formula & space group & functional & computed band gap [eV] \\
\hline
orthorhombic NaVWO$_6$ & #46 & DFT-HSE06 & 3.5 \\
RbK4Bi2 & R-3m & DFT-HSE06 & 0.1 \\